Calculated properties

Compound & Space group & Theory & Result \\
\hline
InAl4NAs4 & R3m & PET-MAD-S 1.6 (machine-learned potential) & elastic constant C44 34.56 GPa; Poisson's ratio (Hill average) 0.271; Vickers hardness (empirical estimate) 6.172 GPa; longitudinal speed of sound in a polycrystal 5.568 km/s; transverse speed of sound in a polycrystal 3.121 km/s; elastic Debye temperature 373.5 K \\
BeHgMg2Te4 & R3m & MACE-MPA-0 (machine-learned potential) & elastic constant C44 11.72 GPa; Poisson's ratio (Hill average) 0.343; longitudinal speed of sound in a polycrystal 3.482 km/s; transverse speed of sound in a polycrystal 1.704 km/s; elastic Debye temperature 179.6 K \\
Sr3AsBr3 & Pm-3m & SG4 & elastic constant C44 13.12 GPa; Poisson's ratio (Hill average) 0.242; longitudinal speed of sound in a polycrystal 3.792 km/s; transverse speed of sound in a polycrystal 2.213 km/s; elastic Debye temperature 225.6 K \\
In3Ga2Al2As7 & R3m & PBEsol & elastic constant C44 29.42 GPa; Poisson's ratio (Hill average) 0.276; Vickers hardness (empirical estimate) 4.974 GPa; longitudinal speed of sound in a polycrystal 4.600 km/s; transverse speed of sound in a polycrystal 2.558 km/s; elastic Debye temperature 289.9 K \\
CsGaAsH & P3m1 & PET-OMat-S (machine-learned potential) & elastic constant C44 18.16 GPa; Poisson's ratio (Hill average) 0.251; longitudinal speed of sound in a polycrystal 3.375 km/s; transverse speed of sound in a polycrystal 1.947 km/s; elastic Debye temperature 218.2 K \\
HfNiCuIn & F-43m & PBEsol & elastic constant C44 86.85 GPa; Poisson's ratio (Hill average) 0.328; longitudinal speed of sound in a polycrystal 4.510 km/s; transverse speed of sound in a polycrystal 2.282 km/s; elastic Debye temperature 307.2 K \\
chromium diarsenide & P-6m2 & BEEF-vdW & elastic constant C44 52.87 GPa; Poisson's ratio (Hill average) 0.291; longitudinal speed of sound in a polycrystal 4.863 km/s; transverse speed of sound in a polycrystal 2.639 km/s; elastic Debye temperature 336.5 K \\
MgLaNS & P4/mmm & PET-OMat-S+D3(BJ) (machine-learned potential) & elastic constant C44 41.77 GPa; Poisson's ratio (Hill average) 0.265; longitudinal speed of sound in a polycrystal 6.032 km/s; transverse speed of sound in a polycrystal 3.413 km/s; elastic Debye temperature 426.6 K \\
Nb2TiMo & Fm-3m & PBEsol & elastic constant C44 28.13 GPa; Drude plasma energy (mean over directions) 7.628 eV; resistivity times mean free path, ρλ (mean over directions) 4.540 10⁻¹⁶ Ω m²; Poisson's ratio (Hill average) 0.403; longitudinal speed of sound in a polycrystal 5.340 km/s; transverse speed of sound in a polycrystal 2.152 km/s \\
Pt2MgGa & P4/mmm & PET-OMAD-S (machine-learned potential) & elastic constant C44 68.06 GPa; Poisson's ratio (Hill average) 0.334; longitudinal speed of sound in a polycrystal 4.071 km/s; transverse speed of sound in a polycrystal 2.034 km/s; elastic Debye temperature 275.5 K \\
Sc4Ru & I4/m & PET-MAD-S 1.6 (machine-learned potential) & elastic constant C44 36.33 GPa; Poisson's ratio (Hill average) 0.321; longitudinal speed of sound in a polycrystal 4.813 km/s; transverse speed of sound in a polycrystal 2.474 km/s; elastic Debye temperature 296.0 K \\
strontium hexafluorogermanate & R-3m & PET-MAD-S 1.6+D3(BJ) (machine-learned potential) & elastic constant C44 28.47 GPa; Poisson's ratio (Hill average) 0.320; longitudinal speed of sound in a polycrystal 4.809 km/s; transverse speed of sound in a polycrystal 2.474 km/s; elastic Debye temperature 357.5 K \\